First-principles data

1. bare Cu(111) slab, reaction Hf(OtBu)4 → Hf(OtBu)3* + OtBu* (Hf(OtBu)4 = tetrakis(tert-butoxo)hafnium), cell footprint 1.48 nm²: r²SCAN+rVV10 (remark: crowded by its periodic images) Bader charge of the reacting Cu atom at the transition state 0.21 e, Bader charge of the reacting Hf atom at the transition state 2.44 e, Bader charge of the reacting O atom at the transition state -1.13 e